Within hybrid DFT (HSE06), a near-interface Si vacancy in Si₃N₄/Si(001) (3.8 Å from interface 2 into the Si, bonded to 4 Si atoms) (remark: one site in one model) is found to have a spin-only total magnetic moment of the supercell, charge state -2 of 0.00 μB and a shortest Si-Si distance across the vacancy in charge state -2 of 2.53 Å.